First-principles data

| Formula | Symmetry | Case | Method | Remark | Result |
|---|---|---|---|---|---|
| bixbyite indium oxide | - | Br in an interstitial position, at the global minimum of its migration energy profile | DFT-r2SCAN | a rival form or path lies close; not checked against measurements | trace of the relaxation volume tensor for q = +1, EF at the VBM 24.7 Å^3; relaxation volume for q = +1, EF at the CBM 30.1 Å^3 |
| polar orthorhombic (Pca21) ZrO2 with S on 6.25% of the anion sites | - | unstrained Zr32O60S4 supercell | DFT-r2SCAN | not checked against measurements | Hill bulk modulus, BH 189 GPa; Hill average of the shear modulus, μH 85 GPa |
| CHC* dissociation to CH* + C* on C49-TiSi2(021) (Si termination, a < c < b setting) | - | - | harmonic transition-state theory on rev-vdW-DF2 | this method missed its lab check on barriers | log10(k1/s⁻¹), forward step, T = 200 °C 4.9; log10(k1/s⁻¹), forward step, T = 300 °C 6.3; log10(k1/s⁻¹), forward step, T = 400 °C 7.3; log₁₀(k_−1/s⁻¹), reverse step, per site with θ = 1 for each reacting adsorbate, T = 300 °C 0.1 |
| cubic RuTi | Pm-3m | hydrogen trapped by the titanium vacancy, 2 Ru and 2 Ti around the H atom, energy to form the vacancy counted, H2 gas as the H source, removed Ti placed in a pure Ti reservoir | DFT-r2SCAN | not checked against measurements | E_sol (no ZPE) 3.44 eV |
| surface reaction CHNH_ads → CH_ads + NH_ads at the Al/Sc-terminated (111) surface of Al3Sc | - | - | rev-vdW-DF2 | - | d(C–N) at the transition state for the bond being cleaved 2.00 Å; ν‡ (magnitude of the imaginary frequency, fixed slab) 481 cm-1; q_ads(TS), net Bader charge -2.56 e; ZPE correction to Ea,fwd -0.10 eV |
| CH3-functionalized a-SiO2 with 4.1 Si-CH3 sites per nm² | - | surface Si atom (bonded to 3 O, and to O of the adsorbate; 2.0 Å below the adsorbate-free surface's top heavy atom) beside reacted 2,2,6,6-tetramethyl-3,5-heptanedione (enol) (turned into C12H23O2 (with CH3 from the slab, on Si)), adsorption density 0.34 nm⁻² | r2SCAN+rVV10 | one small patch, and a learned potential made the glass; other products may be lower | d_min(Si–O) 1.61 Å; maximum bond distance r_max(Si–O) 1.64 Å; silicon–oxygen bond distance to the adsorbate 1.61 Å |
| orthorhombic disilicon dinitride oxide (Si2N2O) | Cmc21 | complex formed by Al replacing Si and a vacant N site, charge -1, spin 1/2, about C1 symmetry, nucleus: Al with 1 O at 1.73 Å and 2 N at 1.85 to 1.86 Å, part of the defect, 2.69 Å from the atom with the most spin | DFT-HSE06 | the isotropic part lacks core polarization | principal ²⁷Al hyperfine coupling of smallest magnitude -29.0 MHz; intermediate-magnitude principal value of the ²⁷Al hyperfine tensor -44.7 MHz; aluminum-27 A-tensor principal value with the largest magnitude -45.0 MHz |
| gaseous trimethyl(trimethylphosphine)gold (AuMe3(PMe3)) | - | P atom (bonded to 3 C and Au), one molecule in free space | r2SCAN ΔSCF on r2SCAN+rVV10 geometries | its lab check passed, but lacked some of these elements | vacuum-referenced P 2p3/2 core-level binding energy calibrated against one experimental peak 136.85 eV; EB(P 2p3/2) − EB(P 2p3/2 of P bonded to 3 H in gas-phase PH3) -0.19 eV; P 2p3/2 CLS in the initial-state approximation, relative to P bonded to 3 H in an isolated PH3 molecule 1.05 eV; screening contribution to the P 2p3/2 binding energy shift with respect to P bound to 3 H atoms in gaseous PH3 -1.24 eV |
| gas-phase ion-pair formation e⁻ + TiCl(OMe) → Ti(OMe)⁺ + Cl⁻ + e⁻ | - | - | PBE0-D3(BJ)//ωB97X-D3(BJ) | not checked against measurements | thermodynamic energy threshold E_thr at 0 K 7.80 eV |
| perovskite-phase SrTiO3 with Hf occupying 1 of the Ti sites in 4 formula units | - | (001) film coherently strained to SrMoO3, space group P1, pseudocubic axes a ≤ b, single domain, 0 K, constant strain | DFT (LDA) | the same calculation in r2SCAN+rVV10 missed its lab check; for one orientation of the dopants; the cell is polar, so this may be a frozen ferroelectric's response; omits the quantum motion that keeps real SrTiO3 non-polar | lowest principal static k-value 62.7; middle principal value of the diagonalised static permittivity tensor 82.0; static dielectric constant εs (largest principal component) 108 |
| Σ13 CSL boundary in fcc Ir (symmetric tilt, (320) plane, [001] axis) | - | - | DFT-r2SCAN | this method missed its lab check | grain boundary energy 1.956 J/m²; excess volume per unit area 0.36 Å |
| substitutional H on an O site in amorphous gallium zinc oxide (Ga/Zn = 1/1) | - | charge state 0, H bonded to two Zn atoms (1.67 and 1.82 Å), closest O 2.52 Å away from H | DFT-r2SCAN | a learned potential made the glass | net atomic charge of H from Bader analysis -0.45 e |
| the gas-phase reaction PtMe2(cod) → PtMe(cod) + Me | - | cod: 1,5-cyclooctadiene | a collision-limit estimate on ωB97M(2)//PBE0-D3(BJ) | not checked against measurements | log₁₀ of the upper-bound high-pressure-limit rate coefficient in s⁻¹ at 200 °C -14.8; log₁₀ of the upper-bound high-pressure-limit rate coefficient in s⁻¹ at 300 °C -8.9; log₁₀ of the upper-bound high-pressure-limit rate coefficient in s⁻¹ at 400 °C -4.7 |
| elementary step Co(CO)3* + * → Co(CO)2* + CO* on Co(0001) | - | - | rev-vdW-DF2 | this method missed its lab check; a ligand is bound by another atom than usual; the program warned about an electronic state | activation energy from the adsorbed reactant 0.10 eV |
| β-silicon nitride | P63/m | P replacing N, lowest-energy configuration for each charge state | DFT-HSE06 | not checked against measurements | trace of the relaxation volume tensor for q = +2, EF at the VBM 12.6 Å^3; relaxation volume for q = +2, EF at the CBM 17.0 Å^3; gradient of formation energy against tensile biaxial strain, (001) plane, charge +2, p-type limit (EF at VBM) -595 meV/%; dE_f/dε (uniaxial stress ∥ [100], tensile ε > 0, q = +2, EF = E_VBM) -171 meV/% |
| neutral Li atom interacting with a second neutral Li atom in vacuum | - | most stable electronic state found within the spin-unrestricted approach | scalar-relativistic r2SCAN | - | ⟨S**2⟩ at r = 0.05 Å 2.01; ⟨S**2⟩ at r = 0.07 Å 2.01; ⟨S**2⟩ at r = 0.1 Å 2.01; ⟨S**2⟩ at r = 0.125 Å 0.00; ⟨S**2⟩ at r = 0.15 Å 0.00; ⟨S**2⟩ at r = 0.2 Å 0.00 |
| Te-doped polar orthorhombic ZrO2 (Pca2₁) with Te on 6.25% of cation sites | - | zero stress, one Zr30Te2O64 SQS supercell, coherent switching path through the t-phase | DFT (LDA) | not checked against measurements | switching barrier Eb 50.5 meV per formula unit; energy of the switched state relative to the initial state, with the dopant sites unchanged 2.1 meV per formula unit; switched charge density along c divided by two (Ps) 52.4 μC/cm² |
| a-In–Ga–Zn–O with cation ratio In:Ga:Zn = 1:3:2 | - | Ga atom (bonded to 4 O at 1.80 to 1.88 Å) (the higher in coupling of 2 such), pristine structure from quench run 5 | r2SCAN with semicore states | such values missed their lab check; a learned potential made the glass | ⁷¹Ga quadrupole coupling constant (C_Q) 18.8 MHz |
| adsorbed COS on bare Ru(0001) | - | molecularly adsorbed at 0.99 per nm² | r2SCAN+rVV10 | this method missed its lab check; at best metastable, as a reacted form is lower in r2SCAN+rVV10 | electronic adsorption energy ΔE_ads, exothermic negative -0.78 eV |
| polar Pca2₁ phase of ZrO2 with 12.5 cat.% Ga and compensating vacancies on 3.12% of O sites | - | (111) layer biaxially strained by +2%, one Zr28Ga4O62 quasirandom cell, no configurational averaging | HSE06 on r2SCAN+rVV10 geometries | not checked against measurements; the polar phase is strongly distorted | calculated VBM–CBM gap (counting any defect levels) 5.2 eV |
| reaction Al(Cp)* → Al* + (Cp)* on Al/Ir-terminated IrAl(110) | - | - | optB88-vdW//rev-vdW-DF2 | this method puts whole depositions too far uphill | ΔrE for separately adsorbed species 0.60 eV |
| GaCl3 on amorphous Al2O3 with 7.2 OH/nm² | - | molecularly adsorbed at 0.90 per nm² | ωB97M-V//r2SCAN+rVV10 | not checked against measurements; one small patch, and a learned potential made the glass; counts from the monomer, though the vapour can be largely dimers; the surface is metastable, as it has a lower form; a bond of the surface opens | electronic adsorption energy ΔE_ads, exothermic negative -2.28 eV |
| Ru-site Cu in amorphous Ru70Ta30 | - | averaged over sites | DFT-r2SCAN | not checked against measurements; a learned potential made the glass | substitution energy with bulk Cu and bulk Ru as reference states 0.35 eV |
| amorphous InGaZnO4 | - | O atom (neighbours Zn at 1.97 Å (which has 4 O), Zn at 2.03 Å (4 O), In at 2.11 Å (6 O), In at 2.19 Å (6 O)), defect-free, quenched sample 1, 1 eV broadening, energy scale calibrated to ZnO's measured peak | LAK with a full core hole on r2SCAN geometries | not checked against measurements; a learned potential made the glass | O K-edge absorption cross section at the 1st of 3 peaks 1.03 Mb; maximum cross-section σ_max of O K-edge absorption peak 2 of 3 0.79 Mb; O K-edge XAS peak height (absolute cross section, 3rd of 3 peaks) 0.57 Mb |